Calculated properties

Task: estimate the LAK result for InGeSb2 [#166].
Answer: density of electronic states g(E) within roughly 0.2 eV on either side of the Fermi level 0.534 states/eV per atom and mean Fermi speed 9.347 10⁵ m/s